First-principles data

Formula & Symmetry & System & Theory & Remark & Result \\
\hline
RhNiSi2 & P4mm & - & AM05 & - & density of states within about 0.2 eV of the Fermi energy 0.344 states/eV per atom; mean Fermi velocity ⟨vF⟩ 4.990 10⁵ m/s \\
Ru4Al3Ge & P4/mmm & keeping the Fe4Al3Ge lattice & HSE06 hybrid DFT & doubtful: a control may not isolate what it is meant to, or may not be quite as described & density of states within about 0.2 eV of the Fermi energy 0.345 states/eV per atom \\
Sc2HfO4 & Cmmm & - & r2SCAN meta-GGA & - & density of states within about 0.2 eV of the Fermi energy 0.328 states/eV per atom \\
TiNb2Ga & P4_2/mmc & - & r2SCAN meta-GGA & - & density of states within about 0.2 eV of the Fermi energy 1.254 states/eV per atom \\